a (1 1 3)-oriented tetragonal Be₃Co₄Ti surface (space group P4/mmm) (without spin polarization) was studied in r2SCAN, where its surface energy equals 3.05 J/m².